{"formula": "C6H15NO2", "sg": "#2", "xc": "r2SCAN + spin-orbit coupling", "band gap Eg including spin-orbit coupling (r2SCAN) [eV]": 5.54}
{"formula": "Li3PSe4", "sg": "#215", "xc": "r2SCAN + spin-orbit coupling", "band gap Eg including spin-orbit coupling (r2SCAN) [eV]": 2.34}
{"formula": "C8H12N2O4", "sg": "#2", "xc": "r2SCAN + spin-orbit coupling", "band gap Eg including spin-orbit coupling (r2SCAN) [eV]": 3.34}
{"formula": "rubidium calcium hydride Rb4Ca3H10", "sg": "#139", "xc": "r2SCAN + spin-orbit coupling", "band gap Eg including spin-orbit coupling (r2SCAN) [eV]": 3.65}